First-principles data

r²SCAN predicts that a (110) slab of Sr$_5$Ti$_2$N$_6$ (#15) has a specific surface energy of 0.97 J m-2. r²SCAN+rVV10 predicts that LiAcS$_2$ (#14) has a heat of formation of -2.17 eV atom⁻¹. r²SCAN+rVV10 predicts that a (010) slab of Tl$_2$AsF$_5$ (#8) (remark: a learned potential puts a cut that couldn't be used 0.13 J/m² lower) has an electron affinity χ from a semilocal functional of 3.12 eV and a semilocal ionisation potential IP = E$_{vac}$ − E$_V$ of 7.06 eV. r²SCAN predicts that GdWO$_4$Br (gadolinium bromotungstate) (#2) has a shear elastic modulus of 20 GPa and an E of 53 GPa.